Relaxed structures from a DFT study of interstitial Na near the interface of SiO2 on Si3N4

They can include metastable forms and reference structures, such as a clean host or a free molecule. Learned potentials proposed many of the starting structures, and made any amorphous part.

A periodic cell (H22N162NaO150Si194, charge +1), relaxed in HSE06:
529
Lattice="11.3 11.3 0 -11.3 11.3 0 0.0291 0.0511 25.4063" pbc="T T T"
O -5.001 10.149 0.137
O 6.296 10.144 0.14
Si 6.87 8.628 0.246
Si -4.44 8.632 0.253
Si -8.084 9.734 0.31
Si 3.218 9.722 0.32
O -0.796 10.594 0.305
O 10.496 10.594 0.329
N 1.797 17.778 0.35
O -2.279 5.895 0.361
N 1.79 6.473 0.354
N -0.589 7.853 0.412
O -2.295 17.213 0.357
N -0.58 19.174 0.435
Si -1.665 2.258 0.709
Si -1.67 13.565 0.689
O 4.995 5.91 0.783
N -7.098 8.374 0.808
N 4.188 8.361 0.82
O 5.005 17.225 0.787
N 1.67 9.268 0.875
O -0.219 14.256 0.942
N 1.68 20.57 0.881
O -0.219 2.961 0.957
Si 1.151 2.035 1.076
N -7.522 11.15 1.091
N 3.775 11.142 1.087
Si 1.152 13.333 1.057
Si -5.163 16.094 1.081
Si 6.126 16.097 1.088
N -3.004 3.105 1.291
Si 3.485 3.833 1.334
Si -5.793 10.916 1.286
Si 5.508 10.912 1.287
N -3 14.404 1.296
Si 3.478 15.138 1.327
Si -1.29 6.614 1.429
Si -1.291 17.922 1.411
N -5.029 12.34 1.621
N 6.265 12.341 1.619
O -8.741 13.847 1.684
O 2.557 13.846 1.67
N -6.206 14.813 1.722
N 5.09 14.817 1.722
N -4.671 7.968 1.831
N 6.624 7.963 1.828
N -2.039 12.174 1.808
N 9.263 12.181 1.829
Si -0.679 11.142 1.877
Si 10.621 11.133 1.888
N -0.093 5.512 2.011
Si 1.528 6.137 1.982
N -0.097 16.814 2.004
Si 1.523 17.439 1.972
Si -3.524 12.904 2.076
Si 7.771 12.903 2.077
N 0.676 0.888 2.219
N 0.679 12.187 2.206
N 2.718 4.966 2.339
N 2.714 16.267 2.337
N -4.182 5.288 2.422
Si -6.268 8.421 2.378
Si 5.034 8.418 2.382
N -4.187 16.586 2.428
Si 1.301 9.198 2.58
Si 1.305 20.497 2.578
Si -5.779 13.457 2.727
Si 5.516 13.459 2.724
Si -3.265 3.897 2.809
N -0.323 9.775 2.833
N -6.095 10.06 2.799
N 5.203 10.059 2.801
Si -3.263 15.199 2.81
N -2.151 7.114 2.898
Si -7.545 11.025 2.888
Si 3.754 11.024 2.887
N -2.151 18.414 2.895
H -1.028 20.36 2.948
N -0.316 21.076 2.854
Si -3.908 6.927 2.959
H -1.039 9.071 2.962
Si -3.905 18.225 2.955
N 1.47 7.549 3.08
N 1.475 18.847 3.08
N -4.222 13.848 3.413
N 7.073 13.851 3.41
Si -0.32 4.618 3.467
H 3.626 6.884 3.471
N -8.916 10.187 3.513
N 2.38 10.187 3.509
Si -0.321 15.922 3.459
H 3.614 18.199 3.47
N -6.992 12.569 3.633
N 4.304 12.569 3.629
N 0.876 3.424 3.74
N -1.81 3.849 3.742
N -6.896 7.486 3.685
N 4.401 7.489 3.691
N 0.874 14.724 3.735
N -1.809 15.148 3.743
Si 0.707 1.692 3.836
Si 0.707 12.993 3.825
Si 2.377 15.539 3.848
Si 2.38 4.237 3.851
H -1.57 1.883 4.111
H -1.566 13.192 4.111
N -0.838 1.279 4.447
N -0.839 12.572 4.433
Si -1.647 6.717 4.539
Si -1.648 18.02 4.532
N -0.141 5.998 4.644
N -4.48 7.381 4.577
N 6.821 7.382 4.576
N -0.142 17.298 4.641
N 2.413 5.666 4.728
Si 1.343 6.918 4.731
N 2.411 16.965 4.729
Si 1.342 18.218 4.726
N -9.339 12.44 4.902
N 1.958 12.439 4.896
N 3.429 3.523 4.994
N 3.428 14.823 4.991
N -2.87 5.557 5.103
Si -9.409 10.715 5.102
Si 1.89 10.716 5.1
Si -7.776 13.16 5.108
Si 3.521 13.161 5.105
N -2.869 16.858 5.103
Si -6.063 7.203 5.159
Si 5.24 7.205 5.161
H -3.882 13.761 5.204
H 7.413 13.76 5.206
Si -2.276 4.024 5.462
Si -2.274 15.327 5.461
N 0.321 10.408 5.665
N 0.324 21.71 5.672
N -2.041 7.778 5.843
Si -1.022 11.606 5.774
Si 10.28 11.604 5.78
N -2.039 19.078 5.843
Si -3.52 6.849 5.919
Si -3.518 18.15 5.918
Si 3.307 4.988 5.96
N 4.866 5.663 6.016
N -3.237 14.013 5.96
N 8.06 14.012 5.96
Si 3.305 16.287 5.959
N 4.866 16.961 6.014
N 1.856 7.694 6.213
N -8.231 10.139 6.239
N 3.069 10.138 6.235
N 1.857 18.993 6.212
N -2.383 10.678 6.269
N 8.917 10.678 6.271
H -0.468 5.018 6.38
H -5.75 10.664 6.424
H 5.549 10.665 6.419
H -0.467 16.32 6.377
N -6.24 8.27 6.551
N 5.061 8.272 6.552
N -1.14 4.315 6.662
N -7.124 12.829 6.682
N 4.174 12.83 6.679
N -1.138 15.617 6.661
Si -7.948 8.52 6.798
Si 3.353 8.52 6.798
Si -2.011 9.083 6.893
Si -2.009 20.382 6.893
Si -7.022 11.127 6.971
Si 4.278 11.127 6.967
N -0.572 0.847 7.316
N -0.571 12.149 7.308
N 2.281 5.166 7.369
N -4.302 6.552 7.391
Si 0.349 10.636 7.374
N 2.282 16.465 7.369
Si -5.51 16.569 7.429
Si 5.79 16.568 7.429
N -4.302 17.852 7.391
Si 0.351 21.935 7.38
Si -3.833 13.788 7.551
Si 7.466 13.786 7.552
N -5.239 14.841 7.647
N 6.061 14.84 7.647
Si 1.832 6.788 7.743
N -3.611 9.159 7.731
N 7.69 9.158 7.733
Si -3.325 10.894 7.743
Si 7.976 10.892 7.744
Si 1.832 18.088 7.742
Si -4.977 8.133 7.847
Si 6.324 8.132 7.849
N -0.545 9.28 7.945
N -4.508 12.169 7.913
N 6.792 12.166 7.912
N -0.544 20.579 7.948
N -9.671 11.505 8.138
N 1.627 11.504 8.134
Si -6.624 13.844 8.085
Si 4.675 13.843 8.084
Si -1.05 3.793 8.249
Si -1.048 15.095 8.248
N 0.584 3.155 8.267
N 3.166 7.688 8.324
N 0.584 14.456 8.265
N 3.167 18.988 8.324
Si 0.53 1.492 8.408
Si 0.529 12.792 8.404
N -2.374 2.711 8.504
N -2.373 14.013 8.503
Si 1.956 4.06 8.628
Si 1.957 15.361 8.628
N -7.088 10.841 8.697
N 4.21 10.841 8.693
N 4.904 5.54 8.847
N 4.904 16.84 8.846
N 0.583 6.947 8.937
N -8.036 14.384 8.877
N 3.265 14.383 8.876
N 0.585 18.246 8.938
N -2.425 11.16 9.179
N 8.874 11.158 9.182
Si -5.64 11.668 9.232
Si 5.659 11.667 9.231
Si 0.238 8.601 9.295
Si 0.239 19.9 9.297
Si 4.3 7.013 9.439
Si -8.71 10.967 9.429
Si 2.589 10.968 9.426
Si 4.3 18.313 9.437
N -5.681 8.144 9.458
N 5.618 8.144 9.46
N -1.079 4.857 9.592
Si -1.893 12.756 9.576
Si 9.408 12.753 9.577
N -1.078 16.156 9.593
H -6.024 16.281 9.604
H 5.276 16.281 9.604
N -6.208 13.156 9.704
N 5.091 13.154 9.702
N 1.689 9.546 9.858
N 1.69 20.846 9.86
N -0.212 1.262 9.966
N -0.213 12.563 9.962
H -1.923 4.824 10.144
H -1.921 16.124 10.144
N 1.71 4.83 10.159
Si 0.248 5.738 10.201
N 1.711 16.129 10.16
Si 0.249 17.038 10.202
N -4.833 10.646 10.291
N 6.465 10.646 10.291
Si -7.738 13.594 10.411
Si 3.562 13.594 10.41
Si -3.248 11.177 10.67
Si 8.05 11.177 10.671
N -8.894 12.292 10.662
N 2.405 12.292 10.66
Si -5.428 9.136 10.837
Si 5.872 9.136 10.838
N -0.395 8.679 10.886
N -0.394 19.977 10.888
N 3.864 6.491 11.03
H -2.501 7.037 11.039
N -2.86 12.873 10.972
N 8.441 12.873 10.973
N 3.867 17.79 11.029
H -2.498 18.334 11.039
Si 2.928 5.021 11.346
Si 2.93 16.32 11.345
Si 0.652 0.854 11.365
Si 0.651 12.157 11.362
Si 1.173 9.209 11.457
Si 1.175 20.508 11.459
N -7.631 14.775 11.706
N 3.67 14.774 11.705
N -0.129 6.252 11.837
Si -1.325 7.536 11.764
N -0.127 17.55 11.838
Si -1.324 18.834 11.766
O -4.246 8.743 11.915
O 7.054 8.742 11.915
N -6.822 9.168 11.907
N 4.477 9.166 11.908
N -2.59 10.756 12.223
N 8.709 10.755 12.224
Si -7.532 7.634 12.311
Si 3.766 7.635 12.313
N -10.349 10.672 12.269
N 0.949 10.675 12.266
N 2.04 8.017 12.397
N 2.043 19.314 12.396
Si -2.214 12.469 12.482
Si 9.084 12.467 12.482
N -0.511 1.588 12.589
N -0.51 12.892 12.587
O 2.235 5.418 12.774
O 2.239 16.718 12.774
Si 1.156 6.617 12.929
O -5.697 16.04 12.935
O 5.607 16.036 12.935
Si 1.159 17.915 12.93
Si -3.856 9.938 12.991
Si 7.445 9.935 12.993
N -5.205 11.06 13.026
N 6.095 11.058 13.026
Si -6.771 14.833 13.246
Si 4.529 14.832 13.248
N -1.683 8.164 13.317
Si -6.68 10.238 13.305
Si 4.62 10.238 13.306
N -1.687 19.462 13.317
H -1.122 8.986 13.509
O -8.029 11.116 13.509
O 3.271 11.115 13.507
H -1.119 20.277 13.517
O -5.887 13.541 13.584
O 5.411 13.538 13.584
N -6.636 7.053 13.748
O -3.255 12.938 13.662
O 8.044 12.938 13.662
N 4.653 7.053 13.753
Si -9.589 10.742 13.788
Si 1.709 10.748 13.784
Si -5.286 5.962 13.909
O -3.838 6.751 13.891
Si -4.785 12.445 13.945
Si 6.514 12.444 13.945
Si -5.292 17.264 13.912
O -3.847 18.054 13.892
Si 0.119 1.877 14.126
Si 0.119 13.184 14.125
O 1.177 3.086 14.2
O 1.177 14.393 14.199
O 0.842 6.886 14.511
Si -2.884 7.944 14.512
O 0.845 18.184 14.51
Si -2.886 19.241 14.516
O 3.598 3.729 14.606
N -3.722 9.444 14.641
N 7.575 9.442 14.643
O -10.358 11.87 14.614
O 0.944 11.877 14.609
O 3.598 15.031 14.607
O 1.51 9.435 14.674
O 1.519 20.728 14.675
N -6.442 9.547 14.89
N 4.856 9.548 14.892
O -1.046 2.143 15.193
Si -6.774 7.92 15.235
Si 4.52 7.923 15.24
O -1.044 13.445 15.194
O -5.094 5.165 15.321
O -5.104 16.466 15.322
Si 2.246 3.288 15.411
Si 1.533 8.03 15.448
Si 2.243 14.598 15.414
O -4.899 11.833 15.46
O 6.401 11.833 15.46
Si 1.54 19.323 15.451
Si -5.006 10.195 15.616
Si 6.294 10.195 15.619
O 3.049 7.644 15.832
O 3.059 18.932 15.823
O -2.185 7.766 15.959
O -2.187 19.06 15.958
O 2.421 13.186 16.25
O -5.661 7.403 16.326
O 5.628 7.402 16.332
O -8.875 13.182 16.251
O 1.534 4.37 16.449
O 1.536 15.676 16.452
Si -4.966 5.975 16.707
Si -4.968 17.275 16.709
Si -1.053 1.98 16.79
Si -1.047 13.284 16.792
O -0.799 17.096 16.838
O -0.788 5.81 16.851
O 0.819 8.254 16.877
O 0.837 19.54 16.881
Si -2.004 6.797 17.231
O -5.129 9.968 17.231
O 6.167 9.971 17.233
O -2.534 12.843 17.171
O 8.762 12.838 17.17
Si -2.001 18.093 17.235
O 0.096 0.971 17.279
O -3.474 6.107 17.34
O 0.094 12.258 17.273
O -3.479 17.405 17.336
Si 0.214 4.661 17.379
Si -9.599 12.198 17.374
Si 1.701 12.204 17.373
Si 0.217 15.969 17.393
O -0.725 3.371 17.51
O -9.323 10.579 17.489
O 1.978 10.579 17.494
O -0.705 14.662 17.52
O -5.823 16.429 17.748
O 5.48 16.431 17.746
Si 1.229 9.257 18.09
Si 1.233 20.551 18.098
O -6.606 14.096 18.398
O 4.696 14.095 18.385
Si -3.317 13.088 18.547
Si 7.982 13.088 18.548
Si -5.453 10.77 18.604
Si 5.848 10.77 18.61
O -4.013 14.549 18.595
O 7.289 14.552 18.586
O -1.645 7.523 18.663
O -4.449 11.996 18.715
O 6.85 11.999 18.72
O -9.022 12.871 18.736
O 2.277 12.869 18.735
Si -5.485 15.214 18.737
Si 5.815 15.213 18.732
O -1.642 18.817 18.656
O -0.191 20.992 18.739
O -0.184 9.703 18.766
O -6.905 11.461 18.756
O 4.395 11.464 18.759
O 0.604 5.065 18.89
O 0.6 16.388 18.892
Si -7.46 12.936 19.135
Si 3.842 12.942 19.134
O 2.087 8.383 19.19
O 2.118 19.703 19.191
Si -1.326 8.861 19.53
Si -1.314 20.145 19.544
O -2.248 12.796 19.718
O 9.055 12.814 19.719
O -2.724 9.604 19.789
O 8.573 9.585 19.779
O -5.255 9.834 19.924
O 6.043 9.834 19.925
O 3.805 6.532 20.218
O -5.548 15.931 20.178
O 5.762 15.928 20.174
O 3.868 17.882 20.234
Si 0.765 4.939 20.475
Si 2.497 7.461 20.468
Si 0.752 16.273 20.49
Si 2.522 18.778 20.478
O 1.854 3.794 20.738
O -7.37 13.387 20.686
O 3.931 13.404 20.678
O 1.855 15.114 20.724
O 1.27 6.44 20.932
Si 7.374 9.841 20.852
Si -3.933 9.856 20.856
O 1.334 17.74 20.911
Si 4.845 5.607 21.083
O -0.722 8.725 21.074
Si 4.859 16.908 21.085
O -0.695 20.048 21.054
Si 8.969 12.281 21.241
O -0.629 4.606 21.328
Si -2.348 12.308 21.251
O -0.634 15.851 21.281
Si 3.158 3.225 21.521
O -3.643 11.332 21.508
O 7.665 11.325 21.495
Si 3.144 14.541 21.509
O -1.083 11.365 21.633
O 10.24 11.365 21.617
O 2.844 8.436 21.721
O 2.879 19.764 21.724
O -2.332 2.407 22.037
O 4.006 4.531 21.965
O -5.458 6.5 21.993
O 5.774 6.554 21.974
O -4.009 8.704 22.002
O 7.266 8.713 22.009
O -2.337 13.72 22.038
O 4.013 15.836 21.96
Si -0.476 9.979 22.147
Si -0.462 21.255 22.14
O 1.101 10.248 22.378
O -10.186 10.265 22.371
Si -1.252 3.532 22.459
Na -0.751 6.861 22.543
Si -1.249 14.865 22.453
O -8.626 13.771 22.837
O 2.664 13.764 22.816
Si -4.482 7.411 22.882
Si 6.806 7.407 22.874
O 0.006 2.696 22.98
Si -9.116 9.21 22.967
Si 2.173 9.188 22.97
O -0.012 13.988 22.986
O -3.148 6.527 23.289
O -3.223 17.78 23.269
O -1.164 9.382 23.489
O -1.171 20.765 23.502
Si 1.418 2.954 23.693
O -1.943 4.386 23.657
O 1.443 4.645 23.745
Si 1.408 14.247 23.677
O -1.963 15.642 23.684
O 1.453 15.923 23.748
O 1.234 8.111 23.779
O 1.275 19.451 23.797
O 3.67 6.55 24.017
O 3.677 17.848 24.009
O -8.083 9.832 24.064
O 3.195 9.794 24.069
N -5.176 7.776 24.396
N 6.11 7.789 24.394
Si -2.967 16.667 24.433
Si -2.977 5.362 24.454
Si 2.547 5.507 24.598
Si 2.537 16.809 24.585
H -1.751 1.85 24.732
H -1.763 13.143 24.72
O 1.488 1.906 24.918
O 1.493 13.192 24.904
O -4.383 4.769 25.006
O -4.374 16.063 25.017
Si -6.597 7.167 25.136
Si 4.712 7.165 25.142
Si -1.348 9.273 25.106
Si -1.341 20.573 25.092
O 3.334 4.225 25.187
O 3.354 15.545 25.186
Si 1.076 7.991 25.4
O -2.865 8.893 25.35
O 8.44 8.892 25.356
Si 1.075 19.296 25.388
